DFT results

r2SCAN predicts that interstitial Hf in amorphous Ti35Al15N50 (initially placed in the largest voids and relaxed, averaged over sites) (remark: this method missed its lab check; a learned potential made the glass; other atoms move most in some hops; single hops understate the barrier to diffusion) has a smallest single-jump activation barrier of 2.12 eV.
PBEsol on r²SCAN geometries predicts that interstitial Ag in amorphous Ni60Nb40 (initially placed in the largest voids and relaxed, averaged over sites) (remark: the same calculation in r2SCAN missed its lab check; a learned potential made the glass; other atoms move most in some hops; single hops understate the barrier to diffusion) has a smallest single-jump activation barrier of 1.75 eV.